Calculated properties

Crystal, Space group, Theory, Remark, Formation energy per atom [eV atom⁻¹]
fluorite-type PtSn₂, No. 225, DFT (PBE), -, -0.4
fergusonite YNbO₄, -, DFT (PBE), doubtful: it includes the strain energy of another functional's geometry, -3.1
HfZrCl₈, No. 3, DFT-LDA, -, -2.2
Mg₂SnZn₉O₁₂, No. 157, DFT (r2SCAN), doubtful: it includes the strain energy of another functional's geometry, -1.8
Fe4Ni, I4/m, r²SCAN+rVV10, doubtful: it includes the strain energy of another functional's geometry, 0.0
VPBr, P63mc, DFT-LDA, doubtful: it includes the strain energy of another functional's geometry, -0.6
Hg₂ZnTe₃, No. 9, PBE+D3, doubtful: it includes the strain energy of another functional's geometry, -0.2
Ge₃Si, No. 8, DFT (r2SCAN), -, 0.0